DFT results

amorphous Ga₂O₃, Ga atom (bonded to 4 O at 1.82 to 1.85 Å), non-defective cell, melt-quench realization 8
functional: r2SCAN meta-GGA
remark: such values missed their lab check; a learned potential made the glass
quadrupole interaction constant C_Q of the ⁷¹Ga nucleus: -12.1 MHz
EFG tensor asymmetry: 0.22

amorphous In-Ga oxide (In:Ga = 1:2), Ga atom (bonded to 4 O; 3.38 Å from the defect) at an O vacancy holding one H (charge +1; as H on metal; the missing O was bonded to 1 In and 3 Ga; nearest metals Ga at 1.9 Å, Ga at 1.9 Å, Ga at 2.2 Å, In at 2.3 Å and Ga at 3.4 Å)
functional: LAK on r2SCAN geometries
remark: such values missed their lab check; a learned potential made the glass
quadrupole interaction constant C_Q of the ⁷¹Ga nucleus: 16.2 MHz

amorphous indium-gallium oxide (1:5 In:Ga), Ga atom (bonded to 4 O; to 5 O without the defect; 2.28 Å from the defect) at an O vacancy holding one H (charge +1; as H on metal; the missing O was bonded to 1 In and 2 Ga; nearest metals Ga at 1.7 Å, In at 2.1 Å, Ga at 2.3 Å, Ga at 3.2 Å and Ga at 3.4 Å)
functional: HSE06 on r2SCAN geometries
remark: such values missed their lab check; a learned potential made the glass
quadrupole interaction constant C_Q of the ⁷¹Ga nucleus: 23.2 MHz

a-InGaZnO (In:Ga:Zn = 1:3:2), Ga atom (bonded to 4 O at 1.79 to 1.90 Å), non-defective cell, melt-quench realization 8
functional: r2SCAN meta-GGA
remark: such values missed their lab check; a learned potential made the glass
quadrupole interaction constant C_Q of the ⁷¹Ga nucleus: -21.5 MHz
EFG tensor asymmetry: 0.84

amorphous gallium-zinc oxide (5:1 Ga:Zn), Ga atom (bonded to 4 O; 3.46 Å from the defect) at an O vacancy holding one H (charge +1; as H on metal; the missing O was bonded to 3 Ga; nearest metals Ga at 1.8 Å, Ga at 2.1 Å, Ga at 2.9 Å, Ga at 3.1 Å and Ga at 3.7 Å)
functional: HSE06 on r2SCAN geometries
remark: such values missed their lab check; a learned potential made the glass; includes a lasting rearrangement of the glass
quadrupole interaction constant C_Q of the ⁷¹Ga nucleus: 17.2 MHz

amorphous gallium-zinc oxide (2:1 Ga:Zn), Ga atom (bonded to 4 O; 2.66 Å from the defect) at an O vacancy with one H 2.0 Å away (charge -1; as H on metal; the missing O was bonded to 2 Ga and 2 Zn; the metals nearest to the vacant site are Ga at 1.5 Å, Zn at 1.6 Å, Ga at 2.0 Å, Zn at 2.7 Å and Zn at 2.8 Å)
functional: LAK on r2SCAN geometries
remark: such values missed their lab check; a learned potential made the glass; metals trap two of the electrons; the sign means little, as η is near 1
quadrupole interaction constant C_Q of the ⁷¹Ga nucleus: -12.0 MHz

amorphous gallium-zinc oxide (1:1 Ga:Zn), Ga atom (bonded to 4 O at 1.81 to 1.92 Å) (the 2nd highest in coupling of 6 such), non-defective cell, melt-quench realization 3
functional: HSE06 on r2SCAN geometries
remark: such values missed their lab check; a learned potential made the glass
quadrupole interaction constant C_Q of the ⁷¹Ga nucleus: 14.5 MHz

a-InGaZnO (In:Ga:Zn = 1:4:1), Ga atom (bonded to 4 O; 3.50 Å from the defect) at an O vacancy holding two H (charge 0; as two H on metals; the missing O was bonded to 2 Ga and 1 Zn; nearest metals Ga at 1.8 Å, Ga at 2.4 Å, Zn at 2.6 Å, Ga at 3.0 Å and Ga at 3.6 Å)
functional: HSE06 on r2SCAN geometries
remark: such values missed their lab check; a learned potential made the glass; includes a lasting rearrangement of the glass
quadrupole interaction constant C_Q of the ⁷¹Ga nucleus: 9.6 MHz

amorphous InGaZnO4, Ga atom (bonded to 4 O; 3.02 Å from the defect) at interstitial H (charge -1; as a hydroxyl; nearest metals Ga at 2.6 Å, Ga at 2.7 Å, In at 2.9 Å, Ga at 3.0 Å and Ga at 3.4 Å)
functional: r2SCAN meta-GGA
remark: such values missed their lab check; a learned potential made the glass; metals trap two of the electrons, and in HSE06 such forms are almost never as stable as charge +1; includes a lasting rearrangement of the glass
quadrupole interaction constant C_Q of the ⁷¹Ga nucleus: -27.9 MHz
EFG tensor asymmetry: 0.59

a-InGaZnO (In:Ga:Zn = 1:2:1), Ga atom (bonded to 5 O at 1.84 to 2.04 Å), non-defective cell, melt-quench realization 5
functional: r2SCAN meta-GGA
remark: such values missed their lab check; a learned potential made the glass
quadrupole interaction constant C_Q of the ⁷¹Ga nucleus: -15.7 MHz
EFG tensor asymmetry: 0.23

amorphous In-Ga oxide (In:Ga = 2:1), Ga atom (neighbours O at 1.83, 1.86, 1.86, 2.02 and 2.34 Å; nearest metal In at 3.11 Å; 3.08 Å from the defect) at interstitial H (charge +1; as a hydroxyl; nearest metals Ga at 2.4 Å, In at 2.6 Å, Ga at 2.8 Å, Ga at 2.9 Å and In at 3.0 Å)
functional: r2SCAN meta-GGA
remark: such values missed their lab check; a learned potential made the glass
quadrupole interaction constant C_Q of the ⁷¹Ga nucleus: 26.4 MHz
EFG tensor asymmetry: 0.02

a-InGaZnO (In:Ga:Zn = 2:3:1), Ga atom (bonded to 5 O; 2.50 Å from the defect) at interstitial H (charge +1; as a hydroxyl; nearest metals Ga at 2.4 Å, Ga at 2.5 Å, Ga at 2.6 Å, In at 2.8 Å and Zn at 2.8 Å)
functional: HSE06 on r2SCAN geometries
remark: such values missed their lab check; a learned potential made the glass
quadrupole interaction constant C_Q of the ⁷¹Ga nucleus: 21.7 MHz